Simulation summary

r2SCAN gives the point defect V$_{As}$ (q = 0) (next to 1 Ga and 3 In) in As$_2$GaIn$_3$P$_2$ (P3m1) (32-atom cell) (remark: doubtful) a total magnetization of the cell of 0.387 Bohr magnetons and a maximum local spin moment of 0.044 Bohr magnetons.
PBE predicts that a neutral Sr vacancy in Li2SrHfGe2 (P-62m) (36-atom cell) (remark: doubtful: the moment doesn't fit the electron count, so bands are partly filled on this k-mesh) has a total magnetization of the cell of 0.966 Bohr magnetons and a maximum local spin moment of 0.107 Bohr magnetons.
PBEsol predicts that the point defect K$_{Ba}$ (9-fold site) in Ba$_4$O$_{10}$PtTi$_2$ (Cmce) (1 in 8) (remark: doubtful) has a total magnetization of the cell of 0.317 Bohr magnetons and a maximum local spin moment of 0.178 Bohr magnetons.
rev-vdW-DF2 predicts that the point defect Mn$_{Li}$ in HLiO (P4/nmm) (1 in 16) has a total magnetization of the cell of 4 Bohr magnetons and a maximum local spin moment of 3.792 Bohr magnetons.